Computed values

Formula, Theory, Remark, Result
"glassy HfO₂–TiO₂–SrO (52 mol% HfO₂, 27 mol% TiO₂, 21 mol% SrO)", r²SCAN+rVV10, a learned potential made the glass, density 6.906 g/cm³; Young's modulus 119 GPa; mean coordination of the cations 6.32; mean bond length 2.190 Å; formation energy -3.58 eV/atom
glassy Nb₂O₅-Ta₂O₅ (molar ratio 76:24), r²SCAN with HSE06's shift, a learned potential made the glass, calculated Tauc gap 4.15 eV
glassy HfO₂-Y₂O₃ (molar ratio 87.6:12.4), r2SCAN meta-GGA, a learned potential made the glass, static dielectric constant 18.2
"glassy Al₂O₃–P₂O₅–SiO₂–B₂O₃ (24.8 mol% Al₂O₃, 20 mol% P₂O₅, 40 mol% SiO₂, 15.2 mol% B₂O₃)", r2SCAN meta-GGA, a learned potential made the glass, static dielectric constant 4.38
amorphous La50Al40Hf10 oxynitride with 31% N, r2SCAN meta-GGA, a learned potential made the glass, static dielectric constant 19.8
glassy Se₄₄Ga₂₈Ge₂₈, r²SCAN with HSE06's shift, a learned potential made the glass, refractive index at 1550 nm 3.440
"glassy SiO₂–Y₂O₃–P₂O₅ (79.5 mol% SiO₂, 13.9 mol% Y₂O₃, 6.6 mol% P₂O₅)", r²SCAN+rVV10, a learned potential made the glass, density 2.914 g/cm³; Young's modulus 69.2 GPa; mean coordination of the cations 4.51; mean bond length 1.833 Å; formation energy -3.08 eV/atom
amorphous Y48Al26Ta26 oxide, r2SCAN meta-GGA, a learned potential made the glass, static dielectric constant 16.5
glassy Te₄₇Sb₄₀Ge₁₃, r²SCAN with HSE06's shift, a learned potential made the glass, refractive index at 1550 nm 5.439
"glassy SiO₂–Y₂O₃–SrO (80.2 mol% SiO₂, 7 mol% Y₂O₃, 12.8 mol% SrO)", r²SCAN+rVV10, a learned potential made the glass, density 2.956 g/cm³; Young's modulus 68.4 GPa; mean coordination of the cations 4.62; mean bond length 1.921 Å; formation energy -3.13 eV/atom
amorphous Ti58Nb36Y6 oxide, r²SCAN with HSE06's shift, a learned potential made the glass, calculated Tauc gap 4.00 eV; refractive index at 633 nm 2.362
glassy Se₈₈Si₁₂, r²SCAN+rVV10, a learned potential made the glass, density 3.896 g/cm³; Young's modulus 11.6 GPa; mean coordination 2.24; mean bond length 2.331 Å; formation energy -0.0816 eV/atom